Computed values

compound & system & theory & remark & result \\
\hline
gas-phase dissociative electron attachment e⁻ + SiMe2(OH)2 → SiMe2(OH) + OH⁻ & - & ωB97M-V//ωB97X-D3(BJ) & not checked against measurements & reaction threshold energy from thermochemistry at 0 K 4.09 eV \\
clean Ru(0001) surface & surface Ru atom (bonded to 9 Ru, and to Al of the adsorbate; level with the adsorbate-free surface's top heavy atom; one of 3 alike) beside reacted AlMe2Cl (split into CH3Al (on Ru), CH3 (on Ru) and Cl (on Ru)), adsorbed at an areal density of 0.99/nm² & r²SCAN+rVV10 & other products may be lower & shortest Ru-Ru bond distance 2.58 angstrom; largest bonded Ru–Ru distance 2.77 angstrom; r(Ru_surf–Al_ads) 2.51 angstrom \\
gas-phase reaction SnCl4 + NH3 → SnCl3(NH2) + HCl & - & PBE0-D3(BJ) & not checked against measurements; the saddle lies below the separated products; the barrier from the reactants' complex may be much higher & enthalpy of activation at 298 K (one step, relative to separated reactants) 50.5 kJ mol⁻¹; S(TS) − ΣS(separated reactants) at 298 K and 1 bar, one step -132 J/(mol K) \\
HfF$_{4}$ (100) surface & reaction Hf* + F* + SiH4(g) → HfH* + SiH3F(g) at a top Hf atom (originally bonded to 6 F), 1.52 nm² surface cell & r²SCAN+rVV10 & not checked against measurements & ΔE$_{uptake}$ of the ligand 1.21 eV \\
aqueous equilibrium [Co(H2O)6]²⁺ + C10H12N2O8⁴⁻ ⇌ [Co(C10H12N2O8)(H2O)]²⁻ + 5 H2O & ligand, in any protonation state: ethylenediaminetetraacetate & LC-ωPBE-D3(BJ)/SMD//B3LYP-D4 with no outer waters & the same calculation in ωB97M-V/SMD missed its lab check; the method's mean absolute error on like measurements is 8.8 log units & log10 of the stability constant at 25 °C 46.4 \\
Si substituting for Mo at the coincidence interface of tetragonal MoSi2(110) with Ru(0001) & 1.24 nm² per antisite atom, 7:19 coincidence of surface unit cells, 4.2° in-plane rotation, strain in Ru of 1.6% and 1.3% & PBEsol & the same calculation in r2SCAN missed its lab check; an idealized interface, with no sites tried inside the Ru; a lower structure may exist; a lower, rearranged form isn't counted; the conductor would break within itself first & change in work of separation per antisite atom (Rice–Wang), antisite on the Ru fracture surface, negative for embrittlement -1.06 eV \\
clean Mo(110) surface & Al atom (in C4H10Al; bonded to 2 C, and to 4 Mo of the surface) of reacted AlEt3 (split into C4H10Al (on Mo) and C2H5 (on Mo)), adsorbed at an areal density of 0.89/nm² & r²SCAN on r²SCAN+rVV10 geometries & other products may be lower & ground-state QTAIM charge of Al 1.57 e; net Bader charge of the core-ionized aluminum atom, core-hole charge included 0.74 e; core-hole-induced increase in the adsorbate's Bader electron count (overestimates CT) 1.54 \\
amorphous In-Ga oxide (In:Ga = 1:2) & In atom (with a share of the trapped electrons; neighbours O at 2.02, 2.12 and 2.19 Å; nearest metal Ga at 2.54 Å; 2.08 Å from the defect) at an O vacancy (charge 0; the missing O was bonded to 1 In and 2 Ga; nearest metals Ga at 1.4 Å, Ga at 2.0 Å, In at 2.1 Å, Ga at 3.4 Å and Ga at 3.4 Å) & HSE06 on r²SCAN geometries & such values missed their lab check, which had only other elements; a learned potential made the glass & ¹¹⁵In NMR quadrupolar coupling parameter C_Q -502 MHz; EFG asymmetry parameter η 0.16 \\
amorphous Al2O3 with 7.2 OH per nm² & reaction O-[C4H12NSi]* + Mo(NMe2)4 → O-Mo(NMe2)3* + [C4H12NSi]NMe2 (Mo(NMe2)4 = tetrakis(dimethylamido)molybdenum) at a full inhibitor layer of bis(dimethylamino)dimethylsilane (bound by SiMe2(NMe2)2 + H* → SiC4H12N* + C2H7N; 1.8 per nm²), less one molecule per cell,, 1.11 nm² cell, gas at 10 Pa & transition-state theory on r²SCAN+rVV10 & not checked against measurements; from a constrained structure, not a true saddle; its electronic state is in doubt; one patch of a glass that a learned potential made; the slab has a lower form; the true top may be higher; with estimated vibrations & log₁₀ of the Arrhenius prefactor for the surface reaction starting from the adsorbed state, in s⁻¹, at 250 °C 13.6; log10 of the first-order rate constant for reaction of the adsorbed species, in s⁻¹, at 250 °C -10.4 \\
polar dissociation of an isolated SbOBr molecule to SbO⁺ and Br⁻ by electron impact & - & PBE0-D3(BJ)//ωB97X-D3(BJ) & not checked against measurements & reaction threshold energy from thermochemistry at 0 K 7.85 eV \\
m-phase ZrO$_{2}$ (P21/c) containing lanthanum at 12.5% and niobium at 12.5% of all cations & stress-free, Zr$_{24}$La$_{4}$Nb$_{4}$O$_{64}$ SQS supercell, one configuration & r2SCAN & not checked against measurements & shortest cell edge in the pseudocubic setting 5.214 angstrom; intermediate pseudocubic lattice parameter 5.236 angstrom; length of the longest pseudocubic cell edge 5.443 angstrom \\
methyl-functionalized amorphous SiO$_{2}$ (model of SiOCH) with 2.8 Si-CH$_{3}$/nm² and 1.4 OH/nm² & reaction Ru(tmm)(CO)3 → Ru(tmm)(CO)2* + CO (Ru(tmm)(CO)3 = tricarbonyl(trimethylenemethane)ruthenium) at a full inhibitor layer of (dimethylamino)dimethyl(3,3,3-trifluoropropyl)silane (bound by SiMe2(C2H4CF3)(NMe2) + H* → SiC5H10F3* + C2H7N; 0.7 per nm²), 1.45 nm² supercell & optB88-vdW//r²SCAN+rVV10 & not checked against measurements; one patch of a glass that a learned potential made; the slab may have a lower form & E$_{TS}$ relative to the separated reactants 1.07 eV; E$_{TS}$ − E$_{IS}$, with the adsorbed state as initial state (IS) 1.85 eV; ΔE$_{TS}$, inhibited minus uninhibited surface, each at its best site 0.12 eV; energy change of reaction from isolated reactants to adsorbed products 1.06 eV; overall energy change of reaction from isolated reactants to isolated products 1.28 eV \\
bare α-MoO3(010) & ligand transfer O* + Hacac → O-H* + acac*, which hands acac to a top Mo atom (originally bonded to 6 O), 1.29 nm² cell & r²SCAN+rVV10 & not checked against measurements; the slab may be too thin & adsorption energy of the unreacted molecule (negative = exothermic) -0.41 eV; ΔE from the separated reactants to the product 0.01 eV; energy change of reaction from isolated reactants to product, best site found -0.19 eV \\
amorphous indium zinc oxide with an atomic In:Zn ratio of 5:1 & O vacancy (charge +1) & r2SCAN & not checked against measurements; a learned potential made the glass; such forms are almost never the stable ones; most sites may ionize in a larger cell & standard deviation of the full EPR spectrum due to In, Ga and H hyperfine coupling, averaged over 10 sites 295.1 mT; σ of the entire EPR pattern (In, Ga and H hfs), min of 10 sites 177.6 mT; square root of the second central moment of the full In, Ga and H EPR hyperfine pattern, maximum over 10 sites 414.5 mT; site-to-site variability (1σ) of the overall EPR envelope width, taken as a standard deviation, from In, Ga and H hyperfine structure (10 sites) 85.4 mT \\
MoCl5 adsorbed on Si-terminated tetragonal MoSi2(112) precovered with 19.4 Mo per nm² & 1.24 nm² cell & rev-vdW-DF2 & the surface itself rearranges; the layer rearranges into a lower form than its reference; an adsorbed state may be short-lived; it may split as it lands & shortest bond from adsorbate Mo to surface Mo 2.65 angstrom; d$_{min}$(Cl–Mo), adsorbate Cl to surface Mo 2.52 angstrom; longest Mo-Cl bond length in the adsorbate 2.65 angstrom \\
zirconium–platinum neutral-atom pair in isolation & lowest state found, impact parameter b = 0, vs. E$_{cm}$ & scalar-relativistic MP2 & not checked against measurements; lacks spin-orbit coupling, which matters here & closest-approach distance at 30 eV 1.400 angstrom; closest-approach distance at 100 eV 1.173 angstrom \\